At the DFT-HSE06 level, the (01-12) surface of Bi2 O12 S3 (R-3) (outermost layer O, subsurface O, O, O and 2 S, from the bulk band edges) shows an ionisation energy of 8.7 eV. At the DFT-HSE06 level, the (01-11) surface of Nb4 O15 Sr5 (P-3c1) (outermost layer SrO2 (out of SrO3), subsurface SrO, O (out of SrO3) and O, from the bulk band edges) shows an ionisation energy of 6.1 eV. According to DFT-HSE06, the (201) surface of Mg2PdO4 (Cmmm) (ending in O over Mg2PdO2, from the bulk band edges) has an ionisation energy of 7.1 eV. At the DFT-HSE06 level, the (0001) surface of Rb1 S2 Tb1 (R-3m) (outermost layer half a plane of Rb, subsurface S, from the bulk band edges) (remark: 4f levels left out) shows an ionisation energy of 2.2 eV.